First-principles data

slab model of the monoclinic ZrO₂ (-111) surface (P21/c, free-standing, 3 cation layers), with 4 H2O taken up on each face per 44 Å² cell by r²SCAN on r²SCAN+rVV10 geometries (remark: not checked against measurements; some molecules are loosely bound and turn easily; sensitive to the arrangement of H) → magnitude of the vacuum-level offset between the two faces 0.92 eV
free-standing (100) slab of antipolar orthorhombic (Pbca) HfO₂ with 6 cation layers, indexed on a 10.0 × 5.2 × 5.0 Å cell, with 2 H2O taken up on each face per 26 Å² cell by r²SCAN+rVV10 (remark: not checked against measurements; sensitive to the arrangement of H) → magnitude of the vacuum-level offset between the two faces 0.00 eV, ionization potential change ΔI compared with the bare slab (bulk valence band top to vacuum level, both faces averaged) -0.60 eV
slab model of the monoclinic Hf₀.₅Zr₀.₅O₂ (110) surface (P21/c, free-standing, 8 cation layers), Hf and Zr in alternate planes, with 4 H2O taken up on each face per 38 Å² cell by LDA on r²SCAN+rVV10 geometries (remark: not checked against measurements; some molecules are loosely bound and turn easily; sensitive to the arrangement of H) → magnitude of the vacuum-level offset between the two faces 0.09 eV